DFT results

Task: estimate the MACE-MPA-0 (machine-learned potential) result for a tellurium substitutional on sulfur (Te$_\text{S}$) in Rb$_2$Zn$_3$S$_4$ (#72) (on 1 of 16 sublattice sites).
Answer: ΔE$_{sub}$ 0.8 eV

Q: What does DFT-PBEsol give for a calcium substitutional on indium (Ca$_\text{In}$) in D019 Ti$_3$In (on 1 of 6 sublattice sites)?
A: The density of electronic states g(E) within roughly 0.4 eV on either side of the Fermi level is 1.284 states/eV per atom.

Task: estimate the hybrid DFT (HSE06) result for Ta substituting for Zr in YZr3N4 (Pm-3m) (1 in 12).
Answer: density of electronic states g(E) within roughly 0.4 eV on either side of the Fermi level 0.255 states/eV per atom

Q: What does SG4 give for the (100) facet of K$_2$HOBr (#11) (t$_{film}$ = 6.3 Å)?
A: The IP is 4.3 eV.

Q: What does LDA+SOC give for the (100) facet of UPS (#129) (t$_{film}$ = 11.1 Å)?
A: The total magnetic moment per atom is 0.3 μ_B/atom.

Task: estimate the hybrid DFT (HSE06) result for KBr$_3$ (#166).
Answer: unit cell dimension a 5.346 Å, c-axis length 23.35 Å, volumetric mass density 2.403 g/cm^3, avg. NN distance r$_{NN}$ 2.745 Å and smallest interatomic separation 2.536 Å

Q: What does HISS give for the (100) facet of YAgS$_2$ (#5) (t$_{film}$ = 10.0 Å)?
A: The IP is 7.0 eV.

Task: estimate the r²SCAN+rVV10 result for a neutral platinum vacancy (V$_\text{Pt}$) in Co$_2$PtNi (#139) (36-atom supercell, referenced to the pure elements) (remark: doubtful: it includes the strain energy of another functional's geometry).
Answer: formation energy 2.7 eV

Task: estimate the EAM (force field) result for CoAg$_2$Cu (#160).
Answer: bulk modulus B 126 GPa

Q: What does DFT (r2SCAN) give for a neutral zinc vacancy (V$_\text{Zn}$) (site 1 of 2) in Rb$_2$Zn$_3$O$_4$ (#15) (36-atom supercell)?
A: The total spin moment per cell is 1.971 μ_B and the largest local spin magnetic moment μ$_{spin}$ is 0.215 μ_B.

Q: What does hybrid DFT (HSE06) give for a neutral native silicon interstitial (Si$_\text{i}$) in NaY$_3$SiS$_7$ (#173) (24-atom supercell, referenced to the pure elements)?
A: The formation energy is 3.8 eV.

Task: estimate the r²SCAN+D4 result for a sheet of orthorhombic Sb2Se3 (Pnma) (2 layers).
Answer: CBM depth below vacuum 4.2 eV
Measurements on Sb2Se3 (Pnma) find an electron affinity of 4.15 eV.

Q: What does MACE-MPA-0 (machine-learned potential) give for a hafnium substitutional on scandium (Hf$_\text{Sc}$) in Heusler ScCu$_2$Ga (on 1 of 8 sublattice sites)?
A: The ΔE$_{sub}$ is 0.3 eV.

Q: What does r²SCAN+rVV10 give for a rubidium substitutional on strontium (Rb$_\text{Sr}$) in Sr$_2$CoNbO$_6$ (#225) (on 1 of 8 sublattice sites)?
A: The largest local spin magnetic moment μ$_{spin}$ is 3.129 μ_B.

Q: What does DFT (r2SCAN) give for the (11-20) surface of Co2Cu5 (R-3m) (5.0 Å film)?
A: The total magnetic moment per atom is 0.6 μ_B/atom.

Q: What does DFT (LDA) give for Ga substituting for Al (site 2 of 3) in TaIr4Al5 (P4/mmm) (1 in 20)?
A: The density of electronic states g(E) within roughly 0.4 eV on either side of the Fermi level is 0.280 states/eV per atom.